DFT results

HfNbGeC (P-3m1) / DFT (r2SCAN) (remark: metallic, and in good metals electrons carry most of the heat) / K/μ: 1.72 / vl: 5.76 km/s / transverse elastic wave velocity vt: 3.30 km/s / average acoustic velocity: 3.67 km/s / θ_Debye: 442 K / κ_min: 1.1 W/(m K)
PdTeO3 (P2_1/m) / r²SCAN+rVV10 / K/μ: 2.15 / vl: 3.30 km/s / transverse elastic wave velocity vt: 1.77 km/s / average acoustic velocity: 1.97 km/s / θ_Debye: 238 K / κ_min: 0.62 W/(m K)
Ti4CNS2 (P-3m1) / DFT (r2SCAN) (remark: metallic, and in good metals electrons carry most of the heat) / K/μ: 1.43 / vl: 8.79 km/s / transverse elastic wave velocity vt: 5.29 km/s / average acoustic velocity: 5.85 km/s / θ_Debye: 755 K / κ_min: 2.0 W/(m K)
Ca4Ir8P7 (P2_1/m) / DFT (r2SCAN) (remark: metallic, and in good metals electrons carry most of the heat) / K/μ: 2.63 / vl: 5.13 km/s / transverse elastic wave velocity vt: 2.58 km/s / average acoustic velocity: 2.89 km/s / θ_Debye: 336 K / κ_min: 0.87 W/(m K)